compound; case; method; remark; result
monoclinic β-Ga2O3 (C2/m) with 2.5% of the Ga atoms replaced by Ge (9.5×10²⁰ cm⁻³); periodic array of neutral dopants, site beside 4 O, at the undoped r2SCAN lattice, site symmetry m, no spin-orbit coupling; HSE06 on r2SCAN geometries; "not checked against measurements; another form is close in energy, and other methods may prefer it"; Fermi level above the conduction band edge (undoped host with as many electrons in jellium) 1.071 eV
beta-Si3N4 (0001) with 6.0 OH and 6.0 NH groups per nm²; reaction OH* + Hacac → acac* + H2O (Hacac = acetylacetone (enol)), 1.50 nm² cell; HSE06-D3(BJ)//r2SCAN+rVV10; "r2SCAN+rVV10 missed its lab check on barriers; the slab has a lower form"; "activation barrier (from the adsorbed state) 2.16 eV; transition-state energy (relative to the separated reactants) 1.38 eV"
gaseous [(LiCl)2]⁺; doublet, cation of: lithium chloride dimer; ωB97X-D3(BJ); -; "Hirshfeld charge on each Li atom 0.60 e; Hirshfeld charge on each Cl atom -0.10 e; Hirshfeld spin population on each Li atom 0.01; Hirshfeld spin population on each Cl atom 0.49"
a-InGaZnO4 at a low density of 4.75 g/cm³; "O atom (bonded to 1 Ga and 2 Zn; 3.71 Å from the defect) at an O vacancy (charge 0; the missing O was bonded to 1 In, 1 Ga and 1 Zn; nearest metals In at 1.5 Å, Zn at 1.7 Å, Ga at 2.7 Å, Zn at 2.9 Å and Zn at 3.5 Å)"; HSE06 on r2SCAN geometries; "such values missed their lab check; a learned potential made the glass; includes a lasting rearrangement of the glass"; quadrupole coupling C_Q of ¹⁷O 5.01 MHz
bare Ir(111) surface; "Cl atom (in Cl3Ge; bonded to Ge) of reacted GeCl4 (split into Cl3Ge (on Ir) and Cl (on Ir)), coverage 0.98 per nm²"; r2SCAN+rVV10; other products may be lower; "bond length Cl-Ge 2.14 Å; height above the adsorbate-free surface's top heavy atom 4.2 Å"
amorphous Al2O3 with 7.2 OH per nm²; "reaction [C5HF6O2]* + Mo(CO)6 → [C5HF6O2]Mo(CO)5* + CO at a full inhibitor layer of hexafluoroacetylacetone (enol) (bound by Hhfac + OH* → C5HO2F6* + H2O; 2.7 per nm²), 1.11 nm² cell"; r2SCAN+rVV10; "not checked against measurements; one patch of a glass that a learned potential made; the slab has a lower form"; "reaction energy (from the separated reactants to the adsorbed products) 0.87 eV; reaction energy (from the separated reactants to the separated products) 1.03 eV"
gas-phase reaction TiCl(OiPr)3 → Ti(OiPr)3 + Cl; -; a collision-limit estimate on ωB97M(2)//PBE0-D3(BJ); not checked against measurements; "log10 of an upper bound on the high-pressure rate constant in s⁻¹ (200 °C) -29.2; log10 of an upper bound on the high-pressure rate constant in s⁻¹ (300 °C) -21.0; log10 of an upper bound on the high-pressure rate constant in s⁻¹ (400 °C) -15.2"
amorphous multicomponent oxide with In, Ga and Zn cations in a mole ratio of 4:1:1; O atom (neighbours Zn at 1.92 Å (which has 5 O), In at 2.00 Å (5 O), In at 2.06 Å (6 O)), defect-free, quenched sample 2, 1 eV broadening, energy scale calibrated to ZnO's measured peak; LAK with a full core hole on r2SCAN geometries; "not checked against measurements; a learned potential made the glass"; "peak cross-section of the O K-edge absorption (1st of 2 peaks) 0.83 Mb; peak cross-section of the O K-edge absorption (2nd of 2 peaks) 0.54 Mb"